| formula | space group | theory | remark | result |
|---|---|---|---|---|
| C6In3LuN12 | R3 | HSE06 | - | hole mass (harmonic mean over directions) 1.590 m_e; shear modulus (Hill average) 30.70 GPa; Young's modulus (Hill average) 82.07 GPa; highest zone-centre vibration of the computed cell 2301 cm⁻¹; energy of mixing from Lu2C3N6 and In2C3N6 in the R-3c structure 5.147 meV/atom; Poisson's ratio (Hill average) 0.337 |
| As7Ga5In2 | R3m | r²SCAN | doubtful: the gap is so narrow that the bands may be inverted | hole mass (harmonic mean over directions) 0.103 m_e |
| Be3CdSeTe3 | R3m | PBEsol | - | hole mass (harmonic mean over directions) 0.343 m_e; shear modulus (Hill average) 29.83 GPa; Young's modulus (Hill average) 75.89 GPa; elastic constant C11 93.64 GPa; elastic constant C12 31.63 GPa |
| BrClPb3S2 | Cm | PBEsol | - | hole mass (harmonic mean over directions) 0.373 m_e; shear modulus (Hill average) 7.47 GPa; Young's modulus (Hill average) 19.78 GPa; highest zone-centre vibration of the computed cell 236.0 cm⁻¹; energy of mixing from Pb3S2Br2 and Pb3S2Cl2 in the C2/m structure 0.968 meV/atom; Poisson's ratio (Hill average) 0.324 |
| LiPSr | P4/nmm | PBEsol | - | hole mass (harmonic mean over directions) 0.278 m_e; shear modulus (Hill average) 33.51 GPa; Young's modulus (Hill average) 81.36 GPa; elastic constant C11 101.9 GPa; elastic constant C12 18.70 GPa |
| O3PtSr | Cmcm | LDA | doubtful | hole mass (harmonic mean over directions) 1.680 m_e |
| Br5ClCs2Si | I4mm | r²SCAN | doubtful | hole mass (harmonic mean over directions) 1.370 m_e |
| Mg5Se6Zn | Cm | r²SCAN | - | hole mass (harmonic mean over directions) 0.552 m_e; highest zone-centre vibration of the computed cell 323.2 cm⁻¹; energy of mixing from MgSe and ZnSe in the R3m structure 8.395 meV/atom |
| CaLu2SnO6 | R3 | PBEsol | doubtful | hole mass (harmonic mean over directions) 4.001 m_e |
| Hf2SSe3 | P-1 | rVV10 | - | hole mass (harmonic mean over directions) 0.287 m_e |
| ClHSTl2 | P4mm | LDA | - | hole mass (harmonic mean over directions) 0.231 m_e |
| CsKAgAs | Ama2 | HLE16 | doubtful | hole mass (harmonic mean over directions) 3.687 m_e |
| O4PtSi | I41md | r2SCAN+rVV10 | - | hole mass (harmonic mean over directions) 1.612 m_e |
| Cs3GaI5K | P1 | PBEsol | doubtful | hole mass (harmonic mean over directions) 2.180 m_e |
| CaMg6N6Sr2 | P-31m | PBEsol | - | hole mass (harmonic mean over directions) 0.467 m_e; shear modulus (Hill average) 75.26 GPa; Young's modulus (Hill average) 181.4 GPa; highest zone-centre vibration of the computed cell 514.7 cm⁻¹; energy of mixing from SrMg2N2 and CaMg2N2 in the P-3m1 structure 7.914 meV/atom; Poisson's ratio (Hill average) 0.205 |
| Bi3Br2ISr6 | C2/m | r²SCAN | - | hole mass (harmonic mean over directions) 0.427 m_e; highest zone-centre vibration of the computed cell 134.7 cm⁻¹; energy of mixing from Sr2BiI and Sr2BiBr in the R-3m structure 4.482 meV/atom |
| ordered Cd0.2Zn0.8Se0.4Te0.6 | R3m | r2SCAN+D4 | - | hole mass (harmonic mean over directions) 0.306 m_e |
| GeO8SSe | Cm | LDA | doubtful | hole mass (harmonic mean over directions) 3.638 m_e |
| ordered SrAs0.25P2.75 | P1 | r²SCAN | doubtful | hole mass (harmonic mean over directions) 0.685 m_e |
| Hf2O7Pb2Sr | I4/mmm | WC | - | hole mass (harmonic mean over directions) 1.064 m_e |
| CaFe2S4 | I4/m | r²SCAN | - | hole mass (harmonic mean over directions) 1.126 m_e; largest spin moment on one atom 3.383 μB |
| BiS4Ta | I41/a | GAM | - | hole mass (harmonic mean over directions) 1.001 m_e |
| Br4Cl2Cs2Ti | I4/mmm | optB88-vdW | doubtful | hole mass (harmonic mean over directions) 1.112 m_e |
| AgAlSiS4 | I-4 | SG4 | - | hole mass (harmonic mean over directions) 0.991 m_e |